Simulation summary

According to DFT (PBEsol), bismuth replacing tin (BiSn) in TiSn3S7Se (R3m, no. 160) (1 of 6 replaced) has an energy of substitution of 0.9 eV.
According to DFT (PBEsol), zinc replacing aluminum (ZnAl) in Mn3Co4Al (I4/mmm, no. 139) (1 of 4 replaced) has an energy of substitution of 1.3 eV.
According to rSCAN, boron replacing oxygen (BO) in cubic MgO2 (1 of 32 replaced) (remark: doubtful: it includes the strain energy of another functional's geometry) has an energy of substitution of 3.7 eV.
According to HSE06 hybrid DFT, zinc replacing cadmium (ZnCd) in a sheet of CdBr2 (1 of 12 replaced) has an energy of substitution of 0.2 eV.
According to SevenNet-l3i5 (machine-learned potential), vanadium replacing zirconium in ZrPdAg (P4/nmm, no. 129) (1 of 8 replaced) has an energy of substitution of 1.3 eV.
At the vdW-DF2 level, sodium replacing zinc (NaZn) in LiNbO3-type ZnTiO3 (1 of 8 replaced) (remark: doubtful: it includes the strain energy of another functional's geometry) shows an energy of substitution of 0.5 eV.
At the r²SCAN+D3(BJ)-ATM+SOC level, Cl substituting for P (site 2 of 7) in TaNbMo5P7 (P3m1) (1 in 21) (remark: doubtful: it includes the strain energy of another functional's geometry) shows an energy of substitution of 2.2 eV.
According to DFT (PBEsol), tellurium replacing antimony (TeSb) (site 4 of 4) in In3AlSb4 (R3m, no. 160) (1 of 16 replaced) (remark: doubtful) has an energy of substitution of 0.0 eV.
At the HSE06 hybrid DFT level, bismuth replacing tellurium (BiTe) (site 4 of 7) in Cd2Hg4ZnTe7 (Cm, no. 8) (1 of 21 replaced) shows an energy of substitution of 2.3 eV.
At the optPBE-vdW level, selenium replacing silicon (SeSi) in Ca3SiO (Imma, no. 74) (1 of 6 replaced) shows an energy of substitution of -0.7 eV.
At the r²SCAN+SOC level, phosphorus replacing arsenic (PAs) in Cu9SbAs2S12 (I-42m, no. 121) (1 of 4 replaced) (remark: doubtful: it includes the strain energy of another functional's geometry) shows an energy of substitution of -0.5 eV.
At the r²SCAN+rVV10 level, titanium replacing yttrium (TiY) in Ba2CaYTe4 (P2/m, no. 10) (1 of 4 replaced) (remark: doubtful: it includes the strain energy of another functional's geometry) shows an energy of substitution of 2.2 eV.
At the HSE06 hybrid DFT level, gallium replacing silicon (GaSi) (12-fold site) in Ti10Si7 (P-31m, no. 162) (1 of 14 replaced) shows an energy of substitution of 0.9 eV.
At the r²SCAN+SOC level, Sb substituting for Se in Cu3AsSe4 (I-42m) (1 in 16) (remark: doubtful: it includes the strain energy of another functional's geometry) shows an energy of substitution of 0.9 eV.
According to rev-vdW-DF2, gold replacing lead (AuPb) (site 2 of 2) in Pb3Sn2HgSe6 (P-1, no. 2) (1 of 9 replaced) (remark: doubtful: it includes the strain energy of another functional's geometry) has an energy of substitution of 1.7 eV.
According to DFT-LDA, P substituting for Te in TeO3 (R-3c) (1 in 8) (remark: doubtful: it includes the strain energy of another functional's geometry) has an energy of substitution of -0.1 eV.
According to r²SCAN+D3(BJ), Se substituting for Te (site 2 of 2) in mitrofanovite Pt3Te4 (R-3m) (1 in 16) has an energy of substitution of 0.1 eV.
According to DFT (PBEsol), nitrogen replacing tin (NSn) (next to 2 Si and 2 Sn) in SiSn (P1, no. 1) (1 of 16 replaced) has an energy of substitution of 0.0 eV.
According to r²SCAN-L, niobium replacing zinc (NbZn) in LiNbO3-type ZnSnO3 (1 of 8 replaced) (remark: doubtful: it includes the strain energy of another functional's geometry) has an energy of substitution of 0.1 eV.
According to r²SCAN+D3(BJ), hydrogen replacing oxygen (HO) in anti-CdI2-type Ti2O (1 of 9 replaced) has an energy of substitution of 5.2 eV.
At the DFT (PBEsol) level, nickel replacing scandium (NiSc) (site 2 of 2) in Sc2S3 (Fddd, no. 70) (1 of 16 replaced) shows an energy of substitution of 5.7 eV.
At the r²SCAN+rVV10 level, bismuth replacing tin (BiSn) (4-fold site) in Sn2GeSi3N8 (R3m, no. 160) (1 of 4 replaced) (remark: doubtful: it includes the strain energy of another functional's geometry) shows an energy of substitution of 3.3 eV.
According to DFT (PBEsol), Sn substituting for Ga (site 4 of 4) in Ga7Al3 (P-1) (1 in 28) (remark: doubtful: the cells may differ in a second way, such as a distortion that only some of them made, so their differences needn't come from the stated change) has an energy of substitution of 0.2 eV.
At the DFT (PBEsol) level, sulfur replacing oxygen (SO) in Al2CO (I-42d, no. 122) (1 of 8 replaced) shows an energy of substitution of 4.2 eV.
According to rVV10, iodine replacing selenium (ISe) (site 2 of 3) in monoclinic As2Se3 (1 of 24 replaced) has an energy of substitution of 0.2 eV.
According to DFT-LDA, silicon replacing phosphorus (SiP) (next to 1 Al and 3 Ga) in Ga2AlBP4 (P3m1, no. 156) (1 of 16 replaced) (remark: doubtful: it includes the strain energy of another functional's geometry) has an energy of substitution of 1.7 eV.
At the MACE-MPA-0 (machine-learned potential) level, Hg substituting for Bi (site 2 of 2) in CaBi2HfO6 (R3) (1 in 6) shows an energy of substitution of 2.6 eV.
According to r2SCAN meta-GGA, arsenic replacing selenium (AsSe) (next to 1 Cu and 1 Nb) in KCu2NbSe4 (Pm, no. 6) (1 of 16 replaced) has an energy of substitution of 2.0 eV.
According to DFT (PBEsol), nitrogen replacing oxygen (NO) in SrIn2O4 (Fd-3m, no. 227) (1 of 16 replaced) has an energy of substitution of 5.0 eV.
According to r2SCAN meta-GGA, zirconium replacing lutetium (ZrLu) in LuCuO2 (R-3m, no. 166) (1 of 7 replaced) has an energy of substitution of 2.0 eV.
At the DFT (PBEsol) level, Cu substituting for Ni in NiWO4 (P2/c) (1 in 4) shows an energy of substitution of 0.6 eV.
According to r2SCAN meta-GGA, copper replacing manganese (Cu(Mn)) in VMnRuCo (F-43m, no. 216) (1 of 8 replaced) (remark: doubtful: the cells may be in different spin or electronic states, so their differences needn't come from the stated change) has an energy of substitution of 0.9 eV.